Calculated properties

AuCu2GaS4 [P1] by PBEsol+DMFT => largest local d moment surviving at long times in the paramagnet 0.018 Bohr magnetons, largest unscreened (instantaneous) d-shell local moment 0.429 Bohr magnetons, quasiparticle mass renormalisation 1.006